Simulation summary

formula	symmetry	case	functional	remark	result
[1-210]-tilt symmetric grain boundary on (50-51) in hcp-Ru	-	-	PBEsol + Landauer transport	the same calculation in r2SCAN missed its lab check	area-normalized resistance 0.507 fΩ m²; ⟨R⟩, average electron reflection probability 41.9 %; conductance per area from the Landauer formula 0.8263 ×10¹⁵ S/m²
monoanion [Ta(HPO₄)(OH)₄(H₂O)]⁻ in water solution	-	octahedral, singlet, ligand bound by 1 phosphoryl O, protonated at phosphoryl O; ligand, in any protonation state: phosphate	ωB97M-V/SMD//B3LYP-D4 with no outer waters	-	Wiberg bond order from Ta to the ligand's phosphoryl O 0.68; WBI_min(Ta–OH) 0.72; maximum Ta–OH Wiberg bond index 0.93; Ta–OH2 Wiberg bond index 0.31
gas-phase reaction Al(CH3)ClF → AlCl + CH3F	-	-	PBE0-D3(BJ)	-	magnitude of the imaginary vibrational wavenumber at the saddle point 785 1/cm; breaking Al-F bond distance at the TS 1.799 Å; breaking Al-C bond distance at the TS 2.682 Å; d(C–F) at the transition state for the incipient bond 1.835 Å
monoclinic HfO₂	-	arsenic replacing hafnium, total magnetic moment 1 μB for q = -4 and 0 μB for q = -5	HSE06	it has rearranged away from the named sites; one charge is never the lowest (negative U); such values missed their lab check	lattice relaxation energy in charge state -4, starting from the relaxed structure of charge state -5 0.87 eV; Huang–Rhys factor in charge state -4, starting from the geometry of charge state -5 31; 1D effective phonon energy ħΩ, charge -4, -4/-5 CCD 21 meV; lattice relaxation energy in charge state -5, starting from the relaxed structure of charge state -4 0.86 eV; Huang–Rhys factor in charge state -5, starting from the geometry of charge state -4 30; 1D effective phonon energy ħΩ, charge -5, -4/-5 CCD 21 meV
gaseous TaCl2(OH)	-	name: dichloro(hydroxo)tantalum	ωB97M-V//ωB97X-D3(BJ)	not checked against measurements; a ground state's spin is unsure; spin-contaminated	IP_vert 7.37 eV; first adiabatic ionization energy 7.26 eV; vertical electron affinity (VEA) 0.55 eV; electron affinity E(optimized neutral) − E(optimized anion) 0.88 eV
initially clean monoclinic ZrO₂(-111) with 3.0 × 10¹⁴ O atoms per cm² replaced, each by 2 Cl atoms	-	cell area 1.33 nm²	r2SCAN+rVV10	-	broken backbonds per supercell 0.0
Al–F scission step Al(N(CH₃)₂)F(a) → Al(N(CH₃)₂)(a) + F(a) on the γ-TiAl(110) slab with Al termination	-	-	optB88-vdW//rev-vdW-DF2	the same calculation in rev-vdW-DF2 missed its lab check	intrinsic activation energy of the surface step, from the adsorbed reactant 0.95 eV
loss of CO from Rh(SiH₃)(CO) to give Rh(SiH₃) in the gas phase	-	-	ωB97M-V//ωB97X-D3(BJ)	not checked against measurements	D_0 1.93 eV
cyclo[C(CH₂CH₃)(SiH)CHCHCHCH]* ⟶ cyclo[C(CH₂CH₃)(Si)CHCHCHCH]* + H* on CoSi₂(111) with Si termination	-	-	optB88-vdW//rev-vdW-DF2	not checked against measurements	reaction energy with each species adsorbed separately -0.04 eV
hexagonal La₂O₃	-	oxygen monovacancy, charge -2, spin 1, on the O site with 4 La at a mean 2.39 Å, about C3v symmetry, nucleus: La with 6 O at 2.42 to 2.81 Å, with the most spin	r2SCAN on HSE06 geometries	-	Voronoi spin population of the atom 0.461 electrons
NNN⁻ + H dissociation channel of electron attachment to an isolated HN₃ molecule	-	parent molecule: hydrazoic acid	r2SCAN-D4//ωB97X-D3(BJ)	not checked against measurements	thermodynamic threshold energy at 0 K 1.12 eV
P substituting for Ni at the (011) twin boundary in MnP-type NiSi	-	substituting on the most compressed Ni site, one solute atom per 0.66 nm²	r2SCAN	not checked against measurements	energy change on moving the solute from a substitutional site in bulk NiSi to the segregation site -0.18 eV
a parallel bilayer of BN midway between Ab Bc and Ab Ca stacking	-	under a vertical pressure of 4 GPa, sites lettered from the bottom, anions in capitals	LDA	not checked against measurements	energy (enthalpy) relative to Ab Bc stacking 10.18 meV per unit cell; interlayer distance between facing atomic planes 3.006 Å
AlN constrained to the flat-layered hexagonal structure with Y (8.33% of total cations) segregated to every second cation layer along [0001]	-	fully relaxed Al₄₄Y₄N₄₈ supercell	r2SCAN+rVV10	-	ECN(Al) 4.4; mean bond distance of Al to its bonded neighbours 1.955 Å; ECN(Y) 4.9; mean bond distance of Y to its bonded neighbours 2.177 Å; ECN(N) 4.4; mean bond distance of N to its bonded neighbours 1.965 Å
Al₅W	P6₃22	randomly distributed Al vacancies, 6.2 defects per 100 lattice sites, i.e. 8% of the Al sublattice	PBEsol	many defects may have changed form on relaxing	r.m.s. atomic displacement √⟨u²⟩ relative to the lattice sites 0.27 Å; largest principal strain against the perfect crystal at equal volume (in any cell, uncertain by up to 2 points) 0.9 %
neutral loss of OH on electron ionization of gaseous Si(OH)₄ (products: Si(OH)₃⁺ + OH + 2 e⁻)	-	-	PBE0-D3(BJ)//ωB97X-D3(BJ)	not checked against measurements	thermodynamic threshold energy at 0 K 12.43 eV